Simulation summary

PBEsol ΔSCF on r²SCAN+rVV10 geometries gives a C atom (in C7H20NSi, which has no bond to the surface; bonded to 3 H and C; one of 2 alike) of reacted SiMe3(NEt2) (turned into C7H20NSi (with H from the slab, with no bond to the surface)) on Ru(0001) fully covered with fcc-site H (θ = 0.99 nm⁻²) (remark: not checked against measurements; other products may be lower; the hole is probably overscreened in this small cell; a charge-transfer final state, so the main line may lie higher) a core-level C 1s binding-energy shift (relative to C bonded to 3 H and C in gaseous SiMe3(NEt2), after adding the adsorbate-free surface's work function) of 0.92 eV.
PBEsol ΔSCF on r²SCAN+rVV10 geometries predicts that a C atom (bonded to H and 2 C, and to 3 Mo of the surface; one of 2 alike) of intact adsorbed MgCp2 on adsorbate-free Mo(110) (θ = 0.89 nm⁻²) (remark: not checked against measurements; partly dissociated, with a bond stretched by over 18%) has a core-level C 1s binding-energy shift (relative to C bonded to H, 2 C and Mg in gaseous MgCp2, after adding the adsorbate-free surface's work function) of -0.55 eV.
PBEsol ΔSCF on r²SCAN+rVV10 geometries gives a C atom (in C4H12NSi; bonded to 3 H and N; one of 2 alike) of reacted SiMe2(NMe2)2 (split into C4H12NSi (on Al and O) and C2H6N (on Al)) on bare alpha-Al2O3 (0001) (θ = 0.73 nm⁻²) (remark: not checked against measurements; other products may be lower) a C 1s photoemission peak shift on the binding-energy scale, taking C coordinated to 3 H and one N in vapor-phase SiMe2(NMe2)2 as zero of -0.18 eV.
PBEsol ΔSCF on r²SCAN+rVV10 geometries gives a C atom (in C2H6Si; bonded to 3 H and Si; one of 2 alike) of reacted SiMe2Cl2 (split into C2H6Si (on Ru) and 2 × Cl (on Al and Ru)) on RuAl(110) (clean surface) (θ = 1.00 nm⁻²) (remark: not checked against measurements; other products may be lower) a core-level C 1s binding-energy shift (relative to C bonded to 3 H and Si in gaseous SiMe2Cl2, after adding the adsorbate-free surface's work function) of -2.26 eV.